Simulation summary

compound	symmetry	case	observed	theory	remark	result
WAgCu	I4mm	(100) surface, 10.9 Å film	-	HSE06	-	work function 4.35 eV
AlSnBa<sub>2</sub>	Cm	-	-	r²SCAN	-	volume 43.8 Å³/atom
Mn<sub>2</sub>TaHf	P4/mmm	-	-	LDA	-	density of states within about 0.2 eV of the Fermi level 0.871 states/eV per atom; mean Fermi velocity 3.413 10⁵ m/s; largest spin moment on one atom 0.001 μB
AuPd<sub>6</sub>Ba<sub>2</sub>B	R-3m	Co incorporated on the Pd sublattice (CoPd), 1/24 substitution	-	PBEsol	-	density of states within about 0.4 eV of the Fermi level 0.358 states/eV per atom; spin polarisation near the Fermi level -23.38 %; net spin moment of the cell 1.136 μB; largest spin moment on one atom 1.273 μB
PdAg2	Pnma	-	-	HSE06	-	calculated band gap 0.00 eV
Ir<sub>5</sub>Ru(110) surface	P4/mmm	3.8 Å thin film	-	HSE06	doubtful: it includes the strain energy of another functional's geometry	surface energy 3.41 J/m2
Pd<sub>4</sub>La<sub>3</sub>	P2<sub>1</sub>/m	neutral La monovacancy (VLa) (7-fold site), 28-atom host supercell, La-rich regime	-	PBEsol	-	formation energy 2.82 eV
ZnFe<sub>4</sub>Ti	F-43m	neutral Fe monovacancy (VFe), 24-site supercell	-	PBEsol	doubtful	density of states within about 0.4 eV of the Fermi level 0.941 states/eV per atom; spin polarisation near the Fermi level -6.08 %; net spin moment of the cell 19.77 μB; largest spin moment on one atom 1.660 μB
SnPbS<sub>2</sub>	P2<sub>1</sub>/c	Al incorporated on the Pb sublattice (AlPb), 1/8 substitution	-	SevenNet-l3i5 (machine-learned potential)	doubtful: it includes the strain energy of another functional's geometry	substitution energy -0.48 eV
MgRh6SiAs3	P-6m2	Cd substituting for Mg, 25% Cd	-	r2SCAN+SOC	-	density of states within about 0.4 eV of the Fermi level 0.437 states/eV per atom
TiSi2-type Al<sub>2</sub>Ru(100) surface	-	8.2 Å thin film	-	SevenNet-l3i5 (machine-learned potential)	-	surface energy 1.88 J/m2
H-phase AlTi<sub>2</sub>N	-	-	a = 2.989, c = 13.614 Å (211 MAX phase), density 4.29 g/cm³ (hexagonal H phase, calculated from lattice parameters)	r²SCAN	-	lattice constant a 2.979 Å; lattice constant c 13.62 Å; density 4.335 g/cm³; mean distance to the nearest neighbour 2.266 Å; mean distance from N to its 6 nearest neighbours 2.081 Å
SnAl<sub>4</sub>Y	F-43m	neutral Sn monovacancy (VSn), 48-site supercell, all Δμ = 0 relative to the elemental phases	-	r2SCAN+SOC	-	formation energy 0.86 eV
M'-type TaGdO<sub>4</sub>	-	C incorporated on the O sublattice (CO) (3-fold site), C doping level: 12.5%	-	HSE06	-	calculated gap between filled and empty levels 2.090 eV; net spin moment of the cell 16 μB; largest spin moment on one atom 6.968 μB
K2MnCl4Br2	I4/mmm	(101) surface, 22.6 Å film	-	HISS	-	electron affinity 6.00 eV
Zr3MoAl2N2	P3m1	(11-20) surface, 7.9 Å film	-	r2SCAN+D3(BJ)-ATM	-	calculated band gap 0.00 eV